First-principles data

At the DD-PBE0 + transition-state theory with r2SCAN prefactors level, an O vacancy in amorphous In-Ga-Zn oxide (In:Ga:Zn = 2:1:1) (171-atom sample no. 8) (remark: a learned potential made the glass; not checked against measurements) shows an activation energy of the defect diffusion coefficient, charge +2, 100–400 °C of 1.57 eV and a log10 of the frequency factor D_0 for diffusion in cm²/s, charge +2, 100–400 °C of -2.2.

At the HSE06 + transition-state theory with r2SCAN prefactors level, interstitial hydrogen in amorphous InGaZnO4 quenched at 3 K/ps (sample #3, 168 atoms) (remark: a learned potential made the glass; the activation energy is too high, to judge by measurements) shows an activation energy of the defect diffusion coefficient, charge +1, 100–400 °C of 1.06 eV and a log10 of the frequency factor D_0 for diffusion in cm²/s, charge +1, 100–400 °C of -2.1.

According to HSE06 + transition-state theory with r2SCAN prefactors, interstitial H in amorphous In-Ga-Zn-O with an In:Ga:Zn atomic ratio of 2:1:2 (sample #2, 161 atoms) (remark: a learned potential made the glass; the activation energy is too high, to judge by measurements) has an activation energy of the defect diffusion coefficient, charge +1, 100–400 °C of 1.52 eV and a log10 of the frequency factor D_0 for diffusion in cm²/s, charge +1, 100–400 °C of -0.8.

According to HISS + transition-state theory with r2SCAN prefactors, oxygen vacancy in amorphous In–Ga–Zn–O (In:Ga:Zn = 5:1:6) (sample #7, 162 atoms) (remark: a learned potential made the glass; not checked against measurements; the highest saddle's energy is only estimated; corrected for the glass's own relaxation) has an activation energy of the defect diffusion coefficient, charge +2, 100–400 °C of 1.38 eV and a log10 of the frequency factor D_0 for diffusion in cm²/s, charge +2, 100–400 °C of -2.1.

At the DD-PBE0 + transition-state theory with r2SCAN prefactors level, interstitial H in amorphous In-Ga oxide (In:Ga = 1:5) (180-atom sample no. 4) (remark: a learned potential made the glass; the activation energy is too high, to judge by measurements) shows an activation energy of the defect diffusion coefficient, charge +1, 100–400 °C of 1.39 eV and a log10 of the frequency factor D_0 for diffusion in cm²/s, charge +1, 100–400 °C of -0.9.

According to HISS + transition-state theory with r2SCAN prefactors, amorphous indium gallium oxide (In:Ga = 2:1 in atomic ratio) with interstitial hydrogen (sample #4, 180 atoms) (remark: a learned potential made the glass; the activation energy is too high, to judge by measurements) has an activation energy of the defect diffusion coefficient, charge +1, 100–400 °C of 1.21 eV and a log10 of the frequency factor D_0 for diffusion in cm²/s, charge +1, 100–400 °C of -1.7.

At the HISS + transition-state theory with r2SCAN prefactors level, amorphous Ga2O3 containing an H_i defect (sample #5, 180 atoms) (remark: a learned potential made the glass; the activation energy is too high, to judge by measurements) shows an activation energy of the defect diffusion coefficient, charge +1, 100–400 °C of 1.49 eV and a log10 of the frequency factor D_0 for diffusion in cm²/s, charge +1, 100–400 °C of -1.4.

At the HSE06 + transition-state theory with r2SCAN prefactors level, V_O in a-In-Zn-O (In:Zn = 5:1) (sample-averaged value) (remark: a learned potential made the glass; not checked against measurements) shows an activation energy of the defect diffusion coefficient, charge +2, 100–400 °C of 1.15 eV.

According to HSE06 (relaxed in HSE06) + transition-state theory with r2SCAN prefactors, an O vacancy in amorphous In-Ga-Zn oxide (In:Ga:Zn = 1:4:1) (174-atom sample no. 3) (remark: a learned potential made the glass; not checked against measurements) has an activation energy of the defect diffusion coefficient, charge +2, 100–400 °C of 1.54 eV and a log10 of the frequency factor D_0 for diffusion in cm²/s, charge +2, 100–400 °C of -0.6.

According to HSE06 (relaxed in HSE06) + transition-state theory with r2SCAN prefactors, interstitial H in amorphous In-Ga-Zn-O with an In:Ga:Zn atomic ratio of 2:2:1 (sample #1, 168 atoms) (remark: a learned potential made the glass; the activation energy is too high, to judge by measurements) has an activation energy of the defect diffusion coefficient, charge +1, 100–400 °C of 1.25 eV and a log10 of the frequency factor D_0 for diffusion in cm²/s, charge +1, 100–400 °C of -1.0.

According to HISS + transition-state theory with r2SCAN prefactors, amorphous gallium zinc oxide (Ga:Zn = 2:1 in atomic ratio) with interstitial hydrogen (sample #5, 168 atoms) (remark: a learned potential made the glass; the activation energy is too high, to judge by measurements) has an activation energy of the defect diffusion coefficient, charge +1, 100–400 °C of 1.21 eV and a log10 of the frequency factor D_0 for diffusion in cm²/s, charge +1, 100–400 °C of -1.5.

At the HISS + transition-state theory with r2SCAN prefactors level, oxygen vacancy in amorphous In–Ga–Zn–O (In:Ga:Zn = 3:1:2) (sample #5, 168 atoms) (remark: a learned potential made the glass; not checked against measurements; the highest saddle's energy is only estimated) shows an activation energy of the defect diffusion coefficient, charge +2, 100–400 °C of 1.26 eV and a log10 of the frequency factor D_0 for diffusion in cm²/s, charge +2, 100–400 °C of -1.1.